Simulation summary

We ran optB88-vdW on B₄NP₂As [P3m1, #156] and found that its ΔHf is -0.14 eV atom⁻¹. When NbSBr2 [C2] is calculated with r²SCAN+D3(BJ), the ΔHf is -1.15 eV atom⁻¹. When Sc₄Sb₂BiP [P3̄m1, #164] is calculated with BEEF-vdW, the ΔHf is -0.95 eV atom⁻¹. We ran r²SCAN+D3(BJ) on Si2SSe3 [C2/m] (C2/m order with 50% unlike pairs) and found that its ΔHf is -0.57 eV atom⁻¹. We ran DFT-PBEsol on LaPdZn₂Si [Imm2, #44] and found that its ΔHf is -0.62 eV atom⁻¹. We ran MACE-MPA-0+D3(BJ) (machine-learned potential) on LiLa₂AuO₂S₂ [P4̄m2, #115] and found that its ΔHf is -2.38 eV atom⁻¹. We ran optB88-vdW on Ni₃In₄Sn [P4mm, #99] and found that its ΔHf is 0.02 eV atom⁻¹. We ran MS1 on Ti₅WRu₄ [P4/mmm, #123] (remark: doubtful: it includes the strain energy of another functional's geometry) and found that its ΔHf is -0.68 eV atom⁻¹. We ran MACE-MPA-0 (machine-learned potential) on NiAg8In5 [Amm2] and found that its ΔHf is 0.00 eV atom⁻¹. When Zr2Ta3Cr [R-3m] is calculated with OFR2 (remark: doubtful: it includes the strain energy of another functional's geometry), the ΔHf is 0.05 eV atom⁻¹. We ran DFT (r2SCAN) on SrMgO₄ [C2, #5] and found that its ΔHf is -1.87 eV atom⁻¹. We ran PET-OMat-S (machine-learned potential) on SrNiPdSi [P3̄m1, #164] and found that its ΔHf is -0.57 eV atom⁻¹. When Ta₂W₄Mo [R3̄m, #166] is calculated with DFT-PBEsol, the ΔHf is -0.12 eV atom⁻¹. When Cu₂LaYS₄ [I4̄m2, #119] is calculated with revTPSS (remark: doubtful: it includes the strain energy of another functional's geometry), the ΔHf is -1.19 eV atom⁻¹. When Lu₂Pd₅PtSi [Cm, #8] is calculated with DFT (r2SCAN), the ΔHf is -0.97 eV atom⁻¹. We ran DFT (r2SCAN) on Zr₆AlGa₂N₃ [C2/m, #12] and found that its ΔHf is -1.20 eV atom⁻¹. We ran MACE-MPA-0 (machine-learned potential) on HfZr2Si2 [P3m1] and found that its ΔHf is -0.26 eV atom⁻¹. We ran SevenNet-l3i5 (machine-learned potential) on La₃Ni₂ [I4/mmm, #139] and found that its ΔHf is -0.26 eV atom⁻¹. When Ga₇N₃Sb₂As₂ [P1, #1] is calculated with PBEsol+D3 (remark: doubtful: it includes the strain energy of another functional's geometry), the ΔHf is -0.15 eV atom⁻¹. When ScInSe₂ [R3̄m, #166] is calculated with hybrid DFT (HSE06), the ΔHf is -1.35 eV atom⁻¹. We ran SCAN on Ba₃PbO₄ [Amm2, #38] and found that its ΔHf is -2.48 eV atom⁻¹. We ran MS0 on HgSc₄P₄Te [R3m, #160] and found that its ΔHf is -1.03 eV atom⁻¹. We ran DFT (LDA) on CoPtNiSi6 [P3m1] (remark: doubtful: it includes the strain energy of another functional's geometry) and found that its ΔHf is -0.52 eV atom⁻¹. We ran MACE-MPA-0 (machine-learned potential) on Sr4Hf3O10 [I4/mmm] and found that its ΔHf is -3.45 eV atom⁻¹.